{"compound": "TiMoC", "space_group": "P3m1, no. 156", "system": "neutral molybdenum antisite on the titanium site, vs. pure elements, 27 atoms/cell", "method": "PET-OMAD-S (machine-learned potential)", "E_form [eV]": 1.02}
{"compound": "ZrAl3-type Pd₃Tl", "system": "neutral vacancy on the palladium sublattice (site 1 of 3), Pd-rich environment, 32 atoms per supercell", "method": "PET-OMat-S (machine-learned potential)", "E_form [eV]": 0.87}
{"compound": "ordered Hf₀.₅Zr₀.₅Ge₀.₅Si₀.₅O₄", "space_group": "I4̄, no. 82", "system": "neutral vacancy on the hafnium sublattice, vs. pure elements, 48 atoms/cell", "method": "MACE-MPA-0+D3(BJ) (machine-learned potential)", "E_form [eV]": 17.18}
{"compound": "Mg2HgZnO4", "space_group": "P4/mmm", "system": "neutral Mg vacancy, 32-atom cell, from the pure elements", "method": "r2SCAN", "E_form [eV]": 4.00}
{"compound": "zinc-blende InP", "space_group": "F-43m", "system": "neutral P interstitial, 32-atom cell, In-rich", "method": "SevenNet-0 (machine-learned potential)", "E_form [eV]": 2.84}
{"compound": "Al₅N₂P₂As", "space_group": "R3m, no. 160", "system": "neutral interstitial copper atom, vs. pure elements, 30 atoms/cell", "method": "PBEsol", "E_form [eV]": 0.92}
{"compound": "Ti₂BSn", "space_group": "P6₃/mmc, no. 194", "system": "neutral vacancy on the boron sublattice, vs. pure elements, 32 atoms/cell", "method": "SCAN", "remark": "doubtful: it includes the strain energy of another functional's geometry", "E_form [eV]": 2.05}
{"compound": "GeSiCSn", "space_group": "R3m, no. 160", "system": "neutral interstitial germanium, vs. pure elements, 28 atoms/cell", "method": "PBEsol", "E_form [eV]": 3.75}
{"compound": "ordered In₀.₇₅Ga₀.₂₅P₀.₂₅As₀.₇₅", "space_group": "Pmm2, no. 25", "system": "neutral arsenic antisite on the gallium site, vs. pure elements, 32 atoms/cell", "method": "PBE", "remark": "doubtful: it includes the strain energy of another functional's geometry", "E_form [eV]": 1.97}
{"compound": "GaAlAs2", "space_group": "R3m", "system": "neutral As vacancy (next to 4 Ga), 32-atom cell, from the pure elements", "method": "PBEsol", "E_form [eV]": 3.00}
{"compound": "stishovite (silicon dioxide)", "system": "neutral vacancy on the silicon sublattice, Si-rich environment, 24 atoms per supercell", "method": "PET-OMat-S (machine-learned potential)", "E_form [eV]": 13.65}
{"compound": "Pb₃ZrTi₂O₉", "space_group": "P4mm, no. 99", "system": "neutral vacancy on the lead sublattice (site 3 of 3), vs. pure elements, 30 atoms/cell", "method": "PBE", "remark": "doubtful", "E_form [eV]": 4.80}
{"compound": "rhombohedral BaTiO3", "space_group": "R3m", "system": "neutral Ba vacancy, 35-atom cell, from the pure elements", "method": "PBE", "remark": "doubtful: it includes the strain energy of another functional's geometry", "E_form [eV]": 8.49}
{"compound": "ordered WSe₁.₇₅Te₀.₂₅", "space_group": "P3m1, no. 156", "system": "neutral vacancy on the tungsten sublattice (site 3 of 4), vs. pure elements, 36 atoms/cell", "method": "PBEsol", "remark": "doubtful: it includes the strain energy of another functional's geometry", "E_form [eV]": 4.87}
{"compound": "HfZrSi2O8", "space_group": "I-4", "system": "neutral Si vacancy (site 2 of 2), 60-atom cell, from the pure elements", "method": "PW91", "remark": "doubtful: it includes the strain energy of another functional's geometry", "E_form [eV]": 13.23}
{"compound": "sulphur", "space_group": "P3₁21, no. 152", "system": "neutral interstitial fluorine atom, vs. pure elements, 24 atoms/cell", "method": "PBE+D3(BJ)", "remark": "doubtful: it includes the strain energy of another functional's geometry", "E_form [eV]": -0.90}
{"compound": "Cd₃S₂Se", "space_group": "P3m1, no. 156", "system": "neutral vacancy on the selenium sublattice, vs. pure elements, 24 atoms/cell", "method": "MACE-MPA-0+D3(BJ) (machine-learned potential)", "E_form [eV]": 2.66}
{"compound": "BaSc4Si3", "space_group": "P4/mmm", "system": "neutral Si vacancy (5-fold site), 32-atom cell, from the pure elements", "method": "r2SCAN", "E_form [eV]": 2.71}
{"compound": "HfTiN2", "space_group": "P-6m2", "system": "neutral N vacancy, 36-atom cell, from the pure elements", "method": "LDA", "remark": "doubtful: it includes the strain energy of another functional's geometry", "E_form [eV]": 4.27}
{"compound": "ordered Al₀.₅Ga₀.₅B₂N₃", "space_group": "Pm, no. 6", "system": "neutral vacancy on the nitrogen sublattice (site 3 of 6), vs. pure elements, 24 atoms/cell", "method": "SevenNet-l3i5+D3(BJ) (machine-learned potential)", "E_form [eV]": 1.20}
{"compound": "GeSi₂O₆", "space_group": "C2, no. 5", "system": "neutral vacancy on the germanium sublattice, vs. pure elements, 36 atoms/cell", "method": "PBE", "remark": "doubtful: it includes the strain energy of another functional's geometry", "E_form [eV]": 12.31}
{"compound": "MoSSe", "space_group": "P-6m2", "system": "neutral S vacancy, 24-atom cell, from the pure elements", "method": "rev-vdW-DF2", "E_form [eV]": 3.46}
{"compound": "ordered NbS₁.₅Se₀.₅", "space_group": "P3m1, no. 156", "system": "neutral vacancy on the sulfur sublattice (site 1 of 3), vs. pure elements, 24 atoms/cell", "method": "PBE+D3(BJ)", "E_form [eV]": 2.78}
{"compound": "In₄Ga₂Se₅S", "system": "neutral vacancy on the selenium sublattice (site 4 of 5) in a sheet, vs. pure elements, 36 atoms/cell", "method": "PET-MAD-S 1.6 (machine-learned potential)", "E_form [eV]": 2.30}